DFT results

Interstitial H in Ca5Al2Sb6 (Pbam) was studied in r2SCAN+rVV10, against HSE06's band edges, where its distance of the deepest charge transition level from the closer band edge equals 0.13 eV, its donor level below the CBM equals 0.50 eV, its acceptor charge transition level referenced to the VBM equals 0.13 eV and its E_f(H_i⁺, EF = E_VBM) equals 1.35 eV. An interstitial H atom in Cd2HgTe3 (Cc, No. 9) was studied in a hydrogen-like model (on r2SCAN+rVV10's band mass) (remark: a hydrogen-like estimate), where its distance of the deepest charge transition level from the closer band edge equals 0.01 eV and its donor level below the CBM equals 0.01 eV. Li on Zn's site in ZnO (F-43m) was studied in r2SCAN, against HSE06's band edges, where its distance of the deepest charge transition level from the closer band edge equals 0.42 eV and its dopant acceptor ionization energy EA − EV equals 0.42 eV. Within r2SCAN, against HSE06's band edges, interstitial Al in Ca3MoO6 (R-3) is found to have a distance of the deepest charge transition level from the closer band edge of 1.29 eV. Within r2SCAN, against HSE06's band edges, an interstitial Al atom in Zn2HgMgS4 (I-42m, No. 121) is found to have a distance of the deepest charge transition level from the closer band edge of 0.91 eV. An Au atom occupying a Fe lattice site in marcasite FeTe2 was studied in r2SCAN, against HSE06's band edges, where its distance of the deepest charge transition level from the closer band edge equals 0.46 eV. Within r2SCAN, against HSE06's band edges, an interstitial Zn atom in Mo2La2O9 (P1, No. 1) is found to have a distance of the deepest charge transition level from the closer band edge of 1.26 eV. Within r2SCAN+rVV10, against HSE06's band edges, interstitial H in MgSc2S4 (Fd-3m) is found to have a distance of the deepest charge transition level from the closer band edge of 0.52 eV, a donor level below the CBM of 0.52 eV, an acceptor charge transition level referenced to the VBM of 2.10 eV and an E_f(H_i⁺, EF = E_VBM) of 0.06 eV. Within r2SCAN, against HSE06's band edges, antisite Nb on the Li sublattice in NbTaLi2O6 (R3, No. 146) is found to have a distance of the deepest charge transition level from the closer band edge of 1.38 eV. An interstitial H atom in B2CS (I-42d, No. 122) was studied in r2SCAN+rVV10, against HSE06's band edges, where its distance of the deepest charge transition level from the closer band edge equals 0.70 eV, its donor level below the CBM equals 0.70 eV, its acceptor charge transition level referenced to the VBM equals 1.51 eV and its E_f(H_i⁺, EF = E_VBM) equals 1.68 eV. A Si atom occupying an As lattice site in ZnBeGe2As4 (I-42m, No. 121) was studied in a hydrogen-like model (on r2SCAN's band mass) (remark: a hydrogen-like estimate), where its distance of the deepest charge transition level from the closer band edge equals 0.02 eV and its ionisation energy of the Si acceptor (EA − E_VBM) equals 0.02 eV. An interstitial H atom in WSe2 (P63/mmc, No. 194) was studied in r2SCAN+rVV10, against HSE06's band edges (remark: relaxed again to a volume 9% larger than its try's), where its distance of the deepest charge transition level from the closer band edge equals 0.34 eV, its donor level below the CBM equals 0.34 eV, its acceptor charge transition level referenced to the VBM equals 1.45 eV and its E_f(H_i⁺, EF = E_VBM) equals 0.94 eV.